Simulation summary

diamond cubic Si (space group Fd-3m), N on Si's site next to Zn on Si's site, charge 0, spin 1/2, about Cs symmetry, nucleus: Si with 4 Si at 2.35 to 2.36 Å, 3.84 Å from the atom with the most spin, mean of 2 alike by r2SCAN on HSE06 geometries => spin-up minus spin-down electron count in the atom's Voronoi cell 0.016 electrons
baddeleyite-type hafnium oxide, In-on-Hf substitution neighboring a vacant O site (In_Hf–Va_O), charge -2, spin 1/2, on the O site with 3 Hf at a mean 2.08 Å, about C1 symmetry, nucleus: Hf with 7 O at 2.08 to 2.23 Å, 3.33 Å from the atom with the most spin by DD-PBE0 on HSE06 geometries => spin-up minus spin-down electron count in the atom's Voronoi cell 0.095 electrons
InGaZnO4 (IGZO) (space group P2/m), Cr-on-Ga substitution (Cr_Ga), Ga and Zn ordered in rows, charge +2, spin 1/2, about Cs symmetry, nucleus: Cr with 5 O at 1.63 to 2.15 Å, part of the defect and with the most spin by DFT-HSE06 => spin-up minus spin-down electron count in the atom's Voronoi cell 1.037 electrons, N_s↑ − N_s↓ in the atom's PAW sphere 0.005 electrons, atomic p spin population ρ_p (PAW sphere) 0.005 electrons, d-orbital spin population in the atom's PAW sphere 1.027 electrons
beta-silicon nitride (space group P6_3/m), P-on-Si substitution (P_Si), charge 0, spin 1/2, about C1 symmetry, nucleus: Si with 4 N at 1.73 Å, 4.9 Å from the atom with the most spin by DD-PBE0 on HSE06 geometries (remark: this charge is never the stable one) => spin-up minus spin-down electron count in the atom's Voronoi cell 0.010 electrons